| crystal | space group | system | method | result |
|---|---|---|---|---|
| TaVSi2As2 | P4mm | - | r2SCAN | electronic density of states near the Fermi level (within about 0.4 eV) 0.251 states/eV per atom |
| tetragonal C4 Nb1 Ta4 | I4/m | sulfur incorporated on the carbon sublattice ($\mathrm{S_{C}}$), 1 out of 16 | r2SCAN | electronic density of states near the Fermi level (within about 0.4 eV) 0.338 states/eV per atom |
| HfTiMoSi6 | P2 | W substituting for Hf, 1 in 4 | HSEsol | electronic density of states near the Fermi level (within about 0.4 eV) 0.219 states/eV per atom |
| trigonal C1 V2 | P-3m1 | bromine incorporated on the carbon sublattice ($\mathrm{Br_{C}}$), 1 out of 9 | LDA | electronic density of states near the Fermi level (within about 0.4 eV) 0.737 states/eV per atom |
| TiVO4 | I41md | N substituting for O (next to 1 Ti and 2 V), 1 in 24 | r2SCAN | electronic density of states near the Fermi level (within about 0.4 eV) 0.234 states/eV per atom; electron spin polarization in an energy window around E$_F$ 99.06 %; net spin magnetization integrated over the cell 5 μ_B; largest local spin magnetic moment μ$_{spin}$ 0.869 μ_B |
| Zr4InSiC2 | P-6m2 | neutral In vacancy, 32-atom cell | PBEsol | electronic density of states near the Fermi level (within about 0.4 eV) 0.441 states/eV per atom |
| Sc4PtAu3 | Pmmm | - | PBEsol | electronic density of states near the Fermi level (within about 0.4 eV) 0.772 states/eV per atom |
| tetragonal Pt5 Zn4 Zr1 | P4/mmm | neutral platinum vacancy ($\mathrm{V_{Pt}}$) (site 2 of 3), simulation box of 40 atoms | r2SCAN+rVV10+SOC | electronic density of states near the Fermi level (within about 0.4 eV) 0.358 states/eV per atom |
| Ti5IrGa2 | I4/mmm | - | r2SCAN+SOC | electronic density of states near the Fermi level (within about 0.4 eV) 0.775 states/eV per atom |
| tetragonal B1 Ni2 | I4/mcm | beryllium incorporated on the nickel sublattice ($\mathrm{Be_{Ni}}$), 1 out of 16 | HSE06 | electronic density of states near the Fermi level (within about 0.4 eV) 0.354 states/eV per atom |
| tetragonal Ag1 Ba1 Ga3 | I4mm | neutral barium vacancy ($\mathrm{V_{Ba}}$), simulation box of 25 atoms | rev-vdW-DF2 | electronic density of states near the Fermi level (within about 0.4 eV) 0.457 states/eV per atom |
| tetragonal Mo1 Nb1 Pt14 | P4/mmm | neutral platinum vacancy ($\mathrm{V_{Pt}}$) (site 1 of 5), simulation box of 32 atoms | HSE06 | electronic density of states near the Fermi level (within about 0.4 eV) 0.671 states/eV per atom |